According to one-shot HSE06 on r²SCAN+rVV10 orbitals and geometries, a substrate-free Hf₀.₅Zr₀.₅O₂ film with a thickness of 6 cation layers, cut parallel to the (001) plane of the polar Pca21 crystal (polar axis c, Hf and Zr in alternate planes, at -1.5% biaxial strain, with 1 × (OH⁻ added on the positive face and H⁺ added on the negative face) per 26 Å² cell) (remark: not checked against measurements; rough, as the bare film leaves this phase) has an adsorption energy ΔE_ads of H₂O on the bare slab, normalized per pair of surface charges added (negative if stabilizing) of -0.107 eV.